First-principles data

We ran r²SCAN+rVV10 on the band of the scissor of NH2 bonded to Si (6 modes per cell) at the reacting site after the step N-H* + MoF6 → N-MoF5* + HF on β-Si3N4(0001) with 6.0 NH2 and 6.0 NH per nm² (1.5 nm² cell) (remark: such values missed their lab check in r2SCAN+rVV10; the product may have lower forms) and found that its intensity-weighted mean harmonic frequency is 1550 cm⁻¹ and its harmonic wavenumber with deuterium substituted for hydrogen is 1162 cm⁻¹. When the band of the O-H stretch of OH bonded to Hf (the highest in wavenumber of 3 such; one mode per cell) at the reacting site before the step Hf-O-H* + SiH3(NiPr2) → Hf-O-SiH3* + HNiPr2 (earlier: HfCl4 binds at O-H and loses Cl as HCl, then H2O replaces the grafted group's Cl with OH, releasing HCl (three times)) on α-cristobalite SiO2(101) surface with 4.9 single silanol groups per nm² (1.6 nm² cell) is calculated with r²SCAN+rVV10 (remark: such values missed their lab check in r2SCAN+rVV10), the harm. freq. is 3928 cm⁻¹, the anharmonic frequency (Morse estimate) is 3743 cm⁻¹ and the harmonic wavenumber with deuterium substituted for hydrogen is 2864 cm⁻¹. When the band of the umbrella of SiH3 bonded to Si (mixed with the wag of SiH2 bonded to C and Si; one mode per cell) at the reacting site after the step Si2H6(g) → Si2H5* + H* (at the two atoms of one dimer (bare Si and bare C)) on bare Si(001) slab with the (2×1) reconstruction (2.4 nm² cell) is calculated with rev-vdW-DF2 (remark: the product may have lower forms), the harm. freq. is 831 cm⁻¹. We ran ωB97X-D3(BJ) on gaseous ZrBr3⁻ (triplet, anion of: zirconium tribromide) (remark: a ground state's spin is unsure) and found that its harmonic frequency ω_1 (of 6 modes, lowest first) is 10 cm⁻¹, its harmonic frequency ω_2 (of 6 modes, lowest first) is 46 cm⁻¹, its harmonic frequency ω_3 (of 6 modes, lowest first) is 49 cm⁻¹, its harmonic frequency ω_4 (of 6 modes, lowest first) is 184 cm⁻¹, its harmonic frequency ω_5 (of 6 modes, lowest first) is 228 cm⁻¹ and its harmonic frequency ω_6 (of 6 modes, lowest first) is 269 cm⁻¹. When a H–Mg defect pair (H_i–Mg_Si) in 4H-SiC (P6_3mc, no. 186) (4H polytype, charge 0, C1 but nearly Cs symmetry, local vibrational mode: the 2nd highest of 3, a bend or wag of H across its bond to C) is calculated with RPBE at r²SCAN's lattice, the harmonic wavenumber for a supercell of 96 lattice sites with single-k-point sampling is 1311 cm⁻¹. We ran RPBE at r²SCAN's lattice on Mg on Sc's site next to N on O's site in cubic Sc2O3 (Ia-3) (charge +2, C1 symmetry, local vibrational mode: the only one, mainly a stretch of O-N) (remark: its lab check passed, but had no case like this) and found that its harm. freq. is 1360 cm⁻¹. We ran ωB97X-D3(BJ) on gaseous SnOI2⁺ (doublet, cation of: diiodooxotin) and found that its harmonic frequency ω_1 (of 6 modes, lowest first) is 57 cm⁻¹, its harmonic frequency ω_2 (of 6 modes, lowest first) is 98 cm⁻¹, its harmonic frequency ω_3 (of 6 modes, lowest first) is 114 cm⁻¹, its harmonic frequency ω_4 (of 6 modes, lowest first) is 212 cm⁻¹, its harmonic frequency ω_5 (of 6 modes, lowest first) is 302 cm⁻¹ and its harmonic frequency ω_6 (of 6 modes, lowest first) is 669 cm⁻¹. We ran ωB97X-D3(BJ) on gaseous SnClBr (name: bromochlorotin) and found that its harmonic frequency ω_1 (of 3 modes, lowest first) is 107 cm⁻¹, its harmonic frequency ω_2 (of 3 modes, lowest first) is 261 cm⁻¹ and its harmonic frequency ω_3 (of 3 modes, lowest first) is 364 cm⁻¹. When C on S's site next to interstitial H in 2H-MoS2 (P63/mmc) (2H polytype, at the measured lattice, charge -1, C3v symmetry, local vibrational mode: the 2nd highest of 5, a bend or wag of H across its bond to C, 2-fold degenerate) is calculated with RPBE, the harm. freq. is 834 cm⁻¹. When gaseous HfOF2⁺ (doublet, cation of: difluorooxohafnium) is calculated with ωB97X-D3(BJ), the harmonic frequency ω_1 (of 6 modes, lowest first) is 114 cm⁻¹, the harmonic frequency ω_2 (of 6 modes, lowest first) is 167 cm⁻¹, the harmonic frequency ω_3 (of 6 modes, lowest first) is 170 cm⁻¹, the harmonic frequency ω_4 (of 6 modes, lowest first) is 704 cm⁻¹, the harmonic frequency ω_5 (of 6 modes, lowest first) is 723 cm⁻¹ and the harmonic frequency ω_6 (of 6 modes, lowest first) is 741 cm⁻¹. When the band of the skeletal bend at S bonded to C and two Hf (mixed with the skeletal bend at Hf bonded to six O and S; skeletal bend at CH2 bonded to C and S; one mode per cell) at the reacting site after the step OH* + EtSH → SEt* + H2O on hydroxylated monoclinic HfO2(-111), with 2.3 terminal OH and 2.3 bridging OH per nm² (1.3 nm² cell) is calculated with GGA-PBEsol (remark: such values missed their lab check in r2SCAN+rVV10; the product may have lower forms), the harm. freq. is 361 cm⁻¹. We ran ωB97X-D3(BJ) on gaseous [CuCl]2 (name: copper monochloride dimer) and found that its harmonic frequency ω_1 (of 6 modes, lowest first) is 91 cm⁻¹, its harmonic frequency ω_2 (of 6 modes, lowest first) is 173 cm⁻¹, its harmonic frequency ω_3 (of 6 modes, lowest first) is 175 cm⁻¹, its harmonic frequency ω_4 (of 6 modes, lowest first) is 209 cm⁻¹, its harmonic frequency ω_5 (of 6 modes, lowest first) is 317 cm⁻¹ and its harmonic frequency ω_6 (of 6 modes, lowest first) is 326 cm⁻¹. When a vacancy–P defect pair (Vac_Se–P_Se) in 2H-WSe2 (2H polytype, at the measured lattice, charge 0, C3v symmetry, local vibrational mode: the 2nd highest of 2, 2-fold degenerate) is calculated with HSE, the harm. freq. is 396 cm⁻¹. When gaseous Nb(O)H⁺ (doublet, cation of: hydridooxoniobium) is calculated with ωB97X-D3(BJ), the harmonic frequency ω_1 (of 3 modes, lowest first) is 605 cm⁻¹, the harmonic frequency ω_2 (of 3 modes, lowest first) is 1152 cm⁻¹ and the harmonic frequency ω_3 (of 3 modes, lowest first) is 1956 cm⁻¹. We ran PBEsol at r²SCAN's lattice on a H–vacancy defect pair (H_i–Vac_O) in sinoite (Si2N2O) (charge -1, C1 symmetry, local vibrational mode: the highest of 2, mainly a stretch of Si-H) and found that its harm. freq. is 1778 cm⁻¹. We ran PBEsol at r²SCAN's lattice on an interstitial H atom (H_i) in zircon-type HfSiO4 (charge -1, C2h symmetry, local vibrational mode: the highest of 2) (remark: rough, as the stretch pulls hard on its neighbours) and found that its harm. freq. is 2182 cm⁻¹. We ran r²SCAN on a H–vacancy defect pair (H_i–Vac_In) in InP (charge -2, C3v symmetry, local vibrational mode: the 3rd highest of 3, mostly of atoms other than the defect's H, in a phonon gap) (remark: its lab check passed, but had no case like this) and found that its harm. freq. is 211 cm⁻¹, its harmonic wavenumber for a supercell of 64 lattice sites with single-k-point sampling is 201 cm⁻¹ and its harmonic vibrational frequency of the deuterated defect (H → D) is 209 cm⁻¹. When the band of the antisymmetric Mo-O stretch of O bonded to Mo (one mode per cell) at the reacting site after the step Si-H* + MoO2Cl2 → Si-MoO2Cl* + HCl on H/Si0.5Ge0.5(100)-(2×1) with two H per dimer (one on each atom) (1.2 nm² cell) is calculated with rev-vdW-DF2 (remark: one random arrangement of the alloy; the product may have lower forms), the harm. freq. is 941 cm⁻¹. We ran RPBE at r²SCAN's lattice on Li substituting for Ga (Li_Ga) in GaN (charge 0, Cs but nearly C3v symmetry, local vibrational mode: the 2nd highest of 5, mainly a stretch of N-Li, in a phonon gap) (remark: its lab check passed, but had no case like this) and found that its harm. freq. is 473 cm⁻¹. We ran r²SCAN+rVV10 on the band of the Al-O stretch of OH bonded to two Al and Hf (mixed with the motion of the slab's own bonds; Hf-O stretch of OH bonded to Hf; one mode per cell) at the reacting site after the step O-HfCl3* + H2O → O-HfCl2(OH)* + HCl (earlier: HfCl4 binds at O-H and loses Cl as HCl) on hydroxylated α-Al2O3(0001) (15.3 bridging OH/nm²) (1.4 nm² cell) (remark: such values missed their lab check in r2SCAN+rVV10; the product may have lower forms; less sure, as it couples to atoms that were held) and found that its harm. freq. is 649 cm⁻¹. We ran rev-vdW-DF2 on the band of the scissor of OH2 bonded to Al (the lower in wavenumber of 2 such; 2 modes per cell) on AlN(0001), with OH on three in four of the top Al atoms and H2O on the rest (1.0 nm² cell) (remark: the slab has an unscreened polarization field) and found that its intensity-weighted mean harmonic frequency is 1496 cm⁻¹. We ran rev-vdW-DF2 on the band of the skeletal bend at C bonded to As and three C (mixed with the rock of CH3 bonded to C; the 3rd highest in wavenumber of 3 such; 2 modes per cell) at the reacting site after the step AsH2C(CH3)3(g) → AsHC(CH3)3* + H* (at two bonded surface atoms (bare Al and bare As)) on clean AlAs(110) (1.4 nm² cell) (remark: the product may have lower forms) and found that its intensity-weighted mean harmonic frequency is 376 cm⁻¹. When gaseous Sc(SH)⁺ (doublet, cation of: (sulfanyl)scandium) is calculated with ωB97X-D3(BJ), the harmonic frequency ω_1 (of 3 modes, lowest first) is 430 cm⁻¹, the harmonic frequency ω_2 (of 3 modes, lowest first) is 469 cm⁻¹ and the harmonic frequency ω_3 (of 3 modes, lowest first) is 2702 cm⁻¹. When the band of the symmetric C-H stretch of CH3 bonded to O (one mode per cell) at the reacting site before the step OMe* + H* → MeOH (earlier: MeOH dissociates at a bond to H) on uncovered (0001) face of ruthenium (1.0 nm² cell) is calculated with rev-vdW-DF2 (remark: such values missed their lab check in r2SCAN+rVV10), the harm. freq. is 2921 cm⁻¹.